Computed values

Measurements on NiSi (Pnma) find a work function of 4.84 eV (approximate value). When the MnP-type NiSi (001) surface (Pnma) (5.6 Å film) is calculated with PBE, the electron work function is 4.3 eV.

We ran PBEsol on the hexagonal BiNa₃ (0001) surface (P6₃/mmc) (5.6 Å film) and found that its surface energy is 0.3 J/m2.